Computed values

At the r2SCAN+rVV10 on r2SCAN geometries level, cleavage through a sheet of Ni on Cu sites in the (100) plane of Cu in Fm-3m (3.92 Ni per nm² or 1 per 4 primitive cells of the plane, neutral cell, cut between atomic planes 1.79 Å apart) (remark: the same calculation in r2SCAN missed its lab check) shows a change in relaxed work of separation per Ni atom (bulk-to-surface segregation energy, negative if embrittling) of 0.39 eV and a relative change in relaxed work of separation with respect to the pure crystal of 6.0 %.